Calculated properties

Within HSE06-D3(BJ)//r2SCAN+rVV10, the reaction Ta(NMe2)5 → Ta(NMe2)4* + NMe2* (dissociative adsorption) on adsorbate-free α-quartz SiO2(0001) slab capped by siloxane linkages (simulation cell of area 1.44 nm²) (remark: r2SCAN+rVV10 missed its lab check on barriers; may be largely strain) is found to have a barrier height ΔE‡ referenced to the adsorbed reactant state of 3.59 eV, a ΔE_TS (vs. separated reactants) of 2.75 eV and an overall reaction barrier, taken as the largest uphill energy difference from any earlier to any later state of 3.59 eV.